DFT results

At the B2GP-PLYP-D3(BJ)//ωB97X-D3(BJ) level, the polar dissociation of an isolated Zr(OH)$_{4}$ molecule to Zr(OH)$_{3}$⁺ and OH⁻ by electron impact (remark: not checked against measurements) shows a thermochemical threshold energy at 0 K of 10.01 eV.